First-principles data

With mBJ, we obtain for Ca2LaTaO6 in R-3 a mean electron effective mass of 2.79 m_e.

With DFT-HSE06, we obtain for PbNiLuLi in #216 (+0.5% biaxial strain parallel to (001)) a theoretical band gap of 0.37 eV.

Calculations on C24H10F24N10Co2 in P-1 with rVV10 (remark: without LO-TO splitting) yield a highest zone-center phonon frequency of 3221 cm-1.

Calculations on HgZn$_{2}$Se$_{3}$ in #1 with DFT (LDA) (remark: doubtful: the gap is so narrow that the bands may be inverted) yield a mean electron effective mass of 0.21 m_e.